Simulation summary

MnAuAg (I4mm, no. 107), (100)-oriented surface, d_slab = 6.6 Å by HSEsol -> calculated energy gap 0.0 eV